Simulation summary

cubic Cs2KMoF6 (Fm-3m) by DFT-LDA → largest atomic spin magnetic moment 1.632 Bohr magnetons
trigonal HfCrSi2C4 (P3m1) by rMS-RPBEl → largest atomic spin magnetic moment 2.122 Bohr magnetons
tetragonal Ba3Cr2S6 (I4/mmm) by hybrid DFT (HSE06) → largest atomic spin magnetic moment 2.862 Bohr magnetons, density of electronic states g(E) within roughly 0.4 eV on either side of the Fermi level 0.046 states/eV per atom, near-EF spin polarization 26.15 %
rhombohedral Ba3NiO4 (R-3c) by DFT (r2SCAN) → largest atomic spin magnetic moment 1.373 Bohr magnetons
cubic HfVF6 (Fm-3m) by PBEsol+SOC → largest atomic spin magnetic moment 2.628 Bohr magnetons, maximum magnitude of the site-projected orbital moment 0.055 Bohr magnetons
cubic MnTe (F-43m) by hybrid DFT (HSE06) → largest atomic spin magnetic moment 4.717 Bohr magnetons [measured: MnTe (NiAs type, P63/mmc): ordered moment 5 μB (for Mn)]
monoclinic InGaAlVAs4 (Pm), under uniaxial strain of +1.6% in the [100] direction by hybrid DFT (HSE06) → largest atomic spin magnetic moment 1.984 Bohr magnetons, elastic strain energy 1.659 meV/atom, tension-positive uniaxial stress 1.367 GPa
AuCrSe2 (R3m) by DFT (r2SCAN) → largest atomic spin magnetic moment 3.058 Bohr magnetons
monoclinic NiGa2S4 (C2/m), under uniaxial strain of -3% in the [010] direction by DFT-LDA → largest atomic spin magnetic moment 0.917 Bohr magnetons
MnNiPdO6 (P312) by SCAN+rVV10 → largest atomic spin magnetic moment 2.749 Bohr magnetons
FeAuF6 (R-3) by PBEsol+SOC → largest atomic spin magnetic moment 3.732 Bohr magnetons, maximum magnitude of the site-projected orbital moment 0.349 Bohr magnetons
rhombohedral InFeB2O6 (R-3), under uniaxial strain of +2% in the [11-20] direction by PBEsol+U (remark: not the ground state) → largest atomic spin magnetic moment 4.200 Bohr magnetons